Simulation summary

We ran hybrid DFT (HSE06) on a Ge dangling bond (backed by three O) with added H near the interface of GeO2 on Ge(001) (3.6 Å into the amorphous GeO2 from interface 2) (remark: one site in one model; shallow levels aren't counted; a lower structure may be missing) and found that its stable charge q for E_V ≤ E_F ≤ E_C of Ge is 0.00 e.